DFT results

formula  symmetry  case  theory  remark  result
C$_{2}$H$_{6}$Zn  P2$_{1}$/c  -  PET-MAD-S 1.6 (machine-learned potential)  doubtful: it includes the strain energy of another functional's geometry  formation energy per atom -0.05 eV per atom
Sn$_{2}$MoS$_{4}$Se$_{2}$  C2/m  biaxially strained by +2% in the (001) plane, cell otherwise fixed  PBEsol+DMFT  -  computed bandgap energy 0.00 eV